Calculated properties

HSE run on Mg2Au9 (C2/m) finished: calculated band gap = 0.00 eV
HSE run on Ni (R-3m), neutral Ni vacancy (site 1 of 2), 27-atom cell, from the pure elements (remark: doubtful: it includes the strain energy of another functional's geometry) finished: defect formation energy = 1.02 eV
r²SCAN+D3(BJ) run on CdZn4SeTe4 (Cm, No. 8), silver dopant on a cadmium site, 1-in-5 replacement (remark: doubtful: it includes the strain energy of another functional's geometry) finished: substitution energy = 1.56 eV
HSE run on Co8Al (I4/mmm), (001) surface, 5.2 Å film (remark: doubtful: the cells may be in different spin or electronic states, so their differences needn't come from the stated change) finished: density of states within about 0.2 eV of the Fermi level = 0.185 states/eV per atom, spin polarisation near the Fermi level = 73.20 %, largest spin moment on one atom = 2.152 μB
HSE run on LiCdInTeSe2 (P1, No. 1) finished: shear modulus (Hill average) = 14.63 GPa, Young's modulus (Hill average) = 38.29 GPa, energy of mixing from LiCdInSe3 and LiCdInTe3 in the Cm structure = 1.461 meV/atom, Poisson's ratio (Hill average) = 0.309, longitudinal speed of sound in a polycrystal = 3.278 km/s, transverse speed of sound in a polycrystal = 1.724 km/s
r²SCAN run on Y2ScCu3 (P4/mmm) finished: lattice constant a = 3.393 Å, lattice constant c = 10.14 Å, density = 5.880 g/cm³, mean distance to the nearest neighbour = 2.890 Å, shortest distance between two atoms = 2.801 Å
HSE run on monoclinic barium carbonate (P21/m, No. 11), neutral carbon monovacancy, cell size N_atoms = 40 finished: calculated widest gap near the Fermi level = 4.708 eV, calculated gap between filled and empty levels = 4.708 eV
HSE run on CdIn2SnAs3P (Cm, No. 8) (remark: doubtful: it includes the strain energy of another functional's geometry) finished: energy of mixing from CdIn2SnAs4 and CdIn2SnP4 in the I-42m structure = 2.491 meV/atom
GGA-PBEsol run on TiTa3W2N6 (P3m1) finished: density of states within about 0.4 eV of the Fermi level = 0.363 states/eV per atom, spin polarisation near the Fermi level = -2.88 %, largest spin moment on one atom = 0.081 μB
MACE-MPA-0 (machine-learned potential) run on Ta2NbMoSe8 (P-6m2, No. 187), indium dopant on a niobium site, 1-in-4 replacement (remark: doubtful: it includes the strain energy of another functional's geometry) finished: substitution energy = 3.26 eV
HSE run on CaMg2Ir (Cmcm, No. 63) (remark: doubtful: it includes the strain energy of another functional's geometry) finished: energy of formation = -0.36 eV per atom
r²SCAN+D3(BJ) run on Hf2NbSe2Te4 (P3m1) finished: density of states within about 0.4 eV of the Fermi level = 0.335 states/eV per atom
r²SCAN+rVV10 run on Co2Te2ClBr (Pmm2), sheet, 2 layers (remark: doubtful) finished: spin polarisation near the Fermi level = 3.63 %
r²SCAN run on aluminum antimonide (P42/mnm, No. 136), (100) surface, thickness t = 11.2 Å finished: surface energy = 0.43 J/m²
BLYP run on LaHS2 (P21/m), (010) surface, 13.2 Å film finished: calculated band gap = 2.75 eV
HISS+SOC run on BeTl2SiTe4 (I-42m, No. 121), (100) surface, thickness t = 4.2 Å finished: ionization potential = 5.66 eV
GGA-PBEsol run on SrPtO3 (R-3, No. 148) finished: elastic Debye temperature = 297.9 K
LDA run on Ag4In4Te7Se (P1, No. 1) (remark: doubtful: it includes the strain energy of another functional's geometry) finished: energy of mixing from AgInTe2 and AgInSe2 in the P21 structure = 2.391 meV/atom
AM05 run on W2B (I4/mcm), Ga substituting for W, 1 in 16 (remark: doubtful: it includes the strain energy of another functional's geometry) finished: substitution energy = 1.28 eV
r²SCAN run on Nb5Se4 (I4/m, No. 87) finished: energy of formation = -0.80 eV per atom
HSE run on Rh5AgIn4 (P4/mmm), (101) surface, 9.4 Å film (remark: doubtful: it includes the strain energy of another functional's geometry) finished: surface energy = 1.89 J/m²
r²SCAN+rVV10 run on Zr2Se3Te (C2/m, No. 12), neutral tellurium monovacancy, supercell size: 36 atoms, reference: pure elements finished: defect formation energy = 2.50 eV
BEEF-vdW run on MoPt (P4/mmm, No. 123), (101) surface, thickness t = 6.8 Å finished: density of states within about 0.2 eV of the Fermi level = 1.266 states/eV per atom
r²SCAN run on Y2ScGaN4 (C2/m, No. 12), neutral scandium-on-gallium antisite, cell size N_atoms = 32 finished: mean outward shift of the defect site's first shell of neighbours = 0.008 Å, largest shift of a host atom = 0.182 Å